DFT results

compound & symmetry & functional & mean atomic volume [Å^3/atom] \\
\hline
Sn$_{2}$Ba$_{5}$O$_{9}$ & I4/mmm & DFT (r2SCAN) & 17.1 \\
CuNi$_{7}$Si$_{16}$ & Fm$\bar{3}$m & DFT (r2SCAN) & 13.2 \\